Relaxed structures from a DFT study of K on Ga's site in GaAlSb2 (P-4m2)

They can include metastable forms and reference structures, such as a clean host or a free molecule. Learned potentials proposed many of the starting structures, and made any amorphous part.

A periodic cell (Al12Ga11KSb24, charge -2), relaxed in DD-RSH-CAM:
48
Lattice="-4.3383 -8.6766 -6.1288 4.3383 -8.6766 6.1288 -8.6766 4.3383 6.1288" pbc="T T T"
Al -6.404 -6.422 -3.144
Al -2.212 -6.39 -3.106
Sb -6.514 -8.585 -1.583
Sb -2.138 -8.608 -1.636
Sb -6.466 -4.281 -1.563
Sb -2.075 -13.038 -1.468
Sb -2.153 -4.246 -1.541
Ga -4.298 -8.616 -0.097
Ga -8.688 -4.244 -0.121
Ga -8.685 -8.626 -0.03
Ga -4.314 -4.283 -0.005
Ga 0.034 -13.256 0.095
K 0.132 -1.13 0.225
Sb -4.3 -10.772 1.427
Sb -0.022 -6.687 1.429
Sb 0.058 -15.458 1.471
Sb -0.001 -10.99 1.467
Sb -4.346 -6.474 1.493
Sb -8.698 -6.418 1.467
Sb -8.701 -2.111 1.497
Sb -4.354 -2.081 1.484
Sb -0.035 -3.333 2.38
Al -2.16 -10.797 3.019
Al -6.449 -10.711 2.958
Al 2.09 -6.463 3.034
Al -6.53 -6.431 3.034
Al -2.161 -6.447 3.03
Al -6.525 -2.055 3.028
Al 2.08 -10.72 3.091
Al -10.793 -6.532 3.12
Al -2.258 -2.148 3.119
Sb -6.478 -12.799 4.482
Sb -6.51 0.145 4.538
Sb -6.55 -8.604 4.574
Sb -2.211 -8.62 4.553
Sb 2.214 -8.567 4.563
Sb -6.503 -4.256 4.557
Sb -2.296 -4.334 4.67
Ga 0.026 -8.613 5.993
Ga -4.372 -8.608 6.106
Ga -8.684 -4.51 6.059
Ga -0.005 -4.323 6.081
Ga -8.674 -0.143 6.107
Ga -4.418 -4.346 6.233
Sb 0.043 -6.496 7.613
Sb -4.377 -6.506 7.746
Sb -4.375 -2.097 7.66
Al -2.1 -6.305 9.155

A periodic cell (Al12Ga11KSb24), relaxed in DD-RSH-CAM:
48
Lattice="-4.3383 -8.6766 -6.1288 4.3383 -8.6766 6.1288 -8.6766 4.3383 6.1288" pbc="T T T"
K -4.232 -8.585 -4.931
Al -6.62 -6.39 -3.051
Sb -6.464 -8.668 -1.637
Sb -2.176 -8.676 -1.639
Sb -2.186 -13.107 -1.544
Sb -6.573 -4.275 -1.467
Sb -2.126 -4.243 -1.496
Ga -4.318 -8.692 -0.067
Ga -8.827 -4.33 -0.093
Ga -4.334 -4.329 -0.027
Sb -8.678 -6.52 1.444
Sb -4.351 -2.14 1.447
Sb 0.021 -10.87 1.516
Sb -4.335 -10.846 1.476
Sb 0.029 -6.56 1.52
Sb -4.332 -6.516 1.459
Sb -8.7 -2.169 1.467
Sb -0.001 -2.901 1.866
Sb 0.004 -14.301 1.987
Al -6.489 -10.963 3.025
Al -2.179 -10.856 3.027
Al -6.508 -6.515 2.98
Al -2.178 -6.509 3.019
Al -6.511 -2.191 2.978
Al 2.18 -10.744 3.091
Al -10.771 -6.621 3.075
Al -2.256 -2.251 3.059
Al -10.749 -2.033 3.116
Sb -6.439 -8.711 4.461
Sb -2.17 -8.679 4.547
Sb -6.504 -4.355 4.53
Sb -6.428 -0.003 4.465
Sb -6.714 -13.021 4.634
Sb -2.229 -4.39 4.621
Sb 2.405 -8.694 4.723
Ga -8.622 -8.649 5.905
Ga 0.085 -8.677 5.951
Ga -8.578 -0.117 5.96
Ga -4.337 -8.667 6.085
Ga -8.67 -4.362 6.061
Ga -0.02 -4.352 6.111
Ga -4.311 -0.039 6.067
Ga -4.388 -4.383 6.153
Sb -0.028 -6.553 7.58
Sb -4.339 -2.186 7.632
Sb -4.351 -6.549 7.668
Al -2.151 -6.417 9.171
Al -6.486 -2.301 9.211

A periodic cell (Al12Ga11KSb24, net moment 2 μB), relaxed in HSE06:
48
Lattice="-4.3383 -8.6766 -6.1288 4.3383 -8.6766 6.1288 -8.6766 4.3383 6.1288" pbc="T T T"
K -4.243 -8.65 -5.091
Al -6.639 -6.451 -3.038
Sb -6.491 -8.684 -1.592
Sb -2.18 -8.668 -1.61
Sb -2.163 -13.098 -1.535
Sb -6.533 -4.28 -1.522
Sb -2.143 -4.252 -1.509
Ga -8.773 -4.318 -0.107
Ga -4.327 -8.68 -0.05
Ga -4.336 -4.342 -0.025
Sb -8.671 -6.504 1.434
Sb -4.354 -2.141 1.431
Sb -4.342 -10.842 1.463
Sb 0.007 -10.769 1.46
Sb 0.014 -6.567 1.468
Sb -4.335 -6.514 1.473
Sb -8.686 -2.165 1.46
Sb -0.008 -14.385 2.005
Sb -0.001 -2.93 1.98
Al -6.49 -10.915 3.022
Al -2.172 -10.838 2.992
Al -6.514 -6.515 2.995
Al -2.166 -6.514 3.006
Al -6.505 -2.169 2.984
Al 2.144 -10.761 3.051
Al -10.732 -6.583 3.101
Al -2.296 -2.241 3.097
Al -10.74 -2.073 3.116
Sb -6.478 -8.696 4.505
Sb -2.191 -8.68 4.533
Sb -6.496 -4.34 4.515
Sb -6.461 0.013 4.493
Sb -6.611 -13.021 4.57
Sb 2.303 -8.684 4.643
Sb -2.238 -4.4 4.622
Ga 0.044 -8.675 5.955
Ga -8.643 -8.561 6
Ga -8.662 -4.327 6.028
Ga -8.611 -0.103 6.005
Ga -4.347 -8.663 6.081
Ga -0.015 -4.339 6.094
Ga -4.342 -0.032 6.083
Ga -4.397 -4.375 6.151
Sb -4.364 -6.542 7.649
Sb -0.025 -6.538 7.561
Sb -4.341 -2.179 7.625
Al -2.154 -6.443 9.143
Al -6.512 -2.267 9.174

A periodic cell (Al12Ga11KSb24, charge -2), relaxed in HSE06:
48
Lattice="-4.3383 -8.6766 -6.1288 4.3383 -8.6766 6.1288 -8.6766 4.3383 6.1288" pbc="T T T"
Al -2.227 -10.938 -3.061
Al -6.578 -6.513 -3.009
Al -2.114 -6.437 -2.975
Sb -2.18 -13.124 -1.567
Sb -6.504 -8.747 -1.563
Sb -2.155 -8.696 -1.593
Sb -6.572 -4.338 -1.448
Sb -2.062 -4.282 -1.437
Ga -4.316 -8.68 -0.052
Ga -8.758 -4.377 -0.004
Ga -4.321 -4.349 -0.018
Ga 0.063 -4.13 0.098
K 0.095 -16.289 0.262
Sb -4.319 -10.867 1.45
Sb -0.012 -10.691 1.411
Sb -8.726 -6.573 1.52
Sb -4.346 -6.532 1.514
Sb -0.007 -6.38 1.482
Sb -8.714 -2.203 1.52
Sb -4.329 -2.185 1.508
Sb 0.036 -1.961 1.51
Sb -0.013 -14.015 2.354
Al -6.456 -11.012 3.019
Al -2.153 -10.915 3.017
Al 2.107 -10.908 2.991
Al -6.539 -6.588 3.029
Al -2.163 -6.556 3.045
Al -6.508 -2.219 3.031
Al -2.099 -2.243 3.016
Al 2.106 -6.66 3.054
Sb -6.453 -13.19 4.468
Sb -6.541 -8.784 4.533
Sb 2.193 -8.822 4.525
Sb -2.212 -8.753 4.559
Sb -6.518 -4.396 4.553
Sb -2.202 -4.394 4.585
Sb -6.516 -0.057 4.585
Ga 0.034 -8.773 5.973
Ga -4.384 -8.727 6.088
Ga -8.703 -8.549 6.085
Ga -4.36 -4.394 6.122
Ga -0.006 -4.396 6.1
Ga -8.689 -4.176 6.082
Ga -4.342 -0.067 6.113
Sb 0.045 -6.624 7.543
Sb -4.353 -6.581 7.625
Sb -4.351 -2.232 7.661
Al -2.101 -6.621 9.095

A periodic cell (Al12Ga11KSb24), relaxed in DD-RSH-CAM:
48
Lattice="-4.3383 -8.6766 -6.1288 4.3383 -8.6766 6.1288 -8.6766 4.3383 6.1288" pbc="T T T"
K -4.249 -8.649 -5.04
Al -6.626 -6.428 -3.053
Sb -6.482 -8.672 -1.613
Sb -2.179 -8.67 -1.631
Sb -2.179 -13.102 -1.543
Sb -6.546 -4.281 -1.502
Sb -2.145 -4.248 -1.518
Ga -4.323 -8.68 -0.061
Ga -8.795 -4.316 -0.109
Ga -4.333 -4.332 -0.025
Sb -8.677 -6.501 1.441
Sb -4.351 -2.133 1.439
Sb -4.339 -10.837 1.47
Sb 0.009 -10.818 1.482
Sb -4.339 -6.512 1.47
Sb 0.016 -6.537 1.495
Sb -8.694 -2.163 1.465
Sb -0.009 -2.921 1.937
Sb -0.006 -14.39 1.964
Al -6.492 -10.932 3.021
Al -2.176 -10.848 3.008
Al -6.516 -6.509 2.992
Al -2.177 -6.511 3.015
Al -6.508 -2.172 2.98
Al 2.154 -10.754 3.061
Al -10.755 -6.599 3.086
Al 2.169 -6.619 3.063
Al -2.282 -2.241 3.083
Al -10.754 -2.06 3.106
Sb -6.467 -8.7 4.483
Sb -2.185 -8.681 4.54
Sb -6.502 -4.338 4.524
Sb -6.444 0.014 4.477
Sb -6.664 -13.014 4.597
Sb -2.237 -4.396 4.622
Sb 2.361 -8.692 4.671
Ga 0.07 -8.675 5.942
Ga -8.641 -8.601 5.958
Ga -8.669 -4.333 6.048
Ga -8.606 -0.081 5.971
Ga -4.349 -8.662 6.082
Ga -0.02 -4.342 6.103
Ga -4.33 -0.03 6.082
Ga -4.395 -4.376 6.157
Sb -0.025 -6.55 7.566
Sb -4.347 -2.179 7.637
Sb -4.359 -6.545 7.664
Al -2.148 -6.423 9.153

A periodic cell (Al12Ga11KSb24, charge -2), relaxed in DD-RSH-CAM:
48
Lattice="-4.3383 -8.6766 -6.1288 4.3383 -8.6766 6.1288 -8.6766 4.3383 6.1288" pbc="T T T"
Al -2.235 -10.943 -3.068
Al -6.577 -6.519 -3.014
Al -2.118 -6.443 -2.975
Sb -2.181 -13.128 -1.574
Sb -6.505 -8.751 -1.573
Sb -2.155 -8.704 -1.601
Sb -6.584 -4.343 -1.452
Sb -2.059 -4.285 -1.439
Ga -4.317 -8.682 -0.052
Ga -8.777 -4.381 -0.007
Ga -4.326 -4.346 -0.02
Ga 0.069 -4.108 0.102
K 0.104 -16.247 0.264
Sb -0.01 -10.677 1.42
Sb -4.321 -10.867 1.463
Sb -8.729 -6.574 1.527
Sb -4.347 -6.531 1.519
Sb -0.001 -6.365 1.492
Sb -8.718 -2.206 1.523
Sb -4.326 -2.183 1.517
Sb 0.037 -1.918 1.498
Sb -0.015 -13.997 2.371
Al -6.461 -11.029 3.022
Al -2.151 -10.92 3.019
Al 2.109 -10.911 2.995
Al -6.54 -6.597 3.028
Al -2.162 -6.559 3.043
Al -6.511 -2.228 3.027
Al -2.091 -2.244 3.009
Al 2.109 -6.673 3.064
Sb -6.491 -13.208 4.475
Sb -6.54 -8.796 4.523
Sb 2.231 -8.833 4.539
Sb -6.517 -4.404 4.545
Sb -2.205 -8.754 4.551
Sb -2.199 -4.394 4.575
Sb -6.519 -0.067 4.577
Ga 0.048 -8.777 5.968
Ga -4.38 -8.728 6.085
Ga -8.7 -8.537 6.082
Ga -4.359 -4.392 6.122
Ga -0.005 -4.395 6.102
Ga -8.688 -4.16 6.079
Ga -4.343 -0.068 6.111
Sb 0.046 -6.627 7.545
Sb -4.353 -6.583 7.63
Sb -4.355 -2.231 7.669
Al -2.101 -6.632 9.091
